crystal & space group & experimental value & method & remark & energy of formation [eV/atom] \\
\hline
Ga2NTi6 & I4/mmm & - & HSE06 & - & -0.72 \\
InPS3 & Immm & - & r2SCAN+SOC & - & -0.35 \\
In3Bi3S2Se2Te5 & Cm & - & PET-MAD-S 1.6+D3(BJ) (machine-learned potential) & - & -0.44 \\
MgO4W & I4_1/a & MgO4W (P2/c): formation enthalpy -1516 kJ/mol (298 K) & PBEsol & - & -2.40 \\
HfRhNiZn & I-4m2 & - & PBEsol & - & -0.60 \\
O2SrZn & Cmcm & - & PBEsol & - & -2.15 \\
KLiSe & Pnma & - & optPBE-vdW & - & -1.27 \\
AuHf2W & P4/mmm & - & TPSS & - & -0.27 \\
AlGaMgO4 & Imma & - & PBEsol & - & -2.62 \\
Al3As8Ga5 & R3m & - & r²SCAN & - & -0.52 \\
AgHg2InSe4 & I-42m & - & PBEsol+D3(BJ) & doubtful: it includes the strain energy of another functional's geometry & -0.21 \\
AlAuS2 & R-3m & - & LDA & - & -0.82 \\
BrCl5MnTl2 & I4mm & - & SCAN+rVV10 & doubtful: it includes the strain energy of another functional's geometry & -1.21 \\
Cl3LiZn & Cmc2_1 & - & PET-MAD-S 1.6+D3(BJ) (machine-learned potential) & - & -1.71 \\
Al2As2CdO2Zn & P2_1 & - & PBEsol & - & -0.95 \\
low-temperature orthorhombic CuLa2O4 & - & - & r²SCAN & - & -2.84 \\
K2SeSnTe3Zn & Cm & - & vdW-DF2 & - & -0.68 \\
LaZrB4 & P6/mmm & - & r²SCAN & - & -0.69 \\
N6Nb5Ta & P-6m2 & - & PBEsol & - & -1.31 \\
CdIn4SSb4 & R3m & - & r²SCAN & - & -0.32 \\
CdS2SeZn2 & C222 & - & r²SCAN & - & -0.74 \\
AlAs2BGaInSb2 & Pm & - & HSE06 & - & -0.08 \\
AuCu4Rh & F-43m & - & vdW-DF-cx & - & 0.06 \\
HfK2NbO6 & Fm-3m & - & r²SCAN & - & -2.75 \\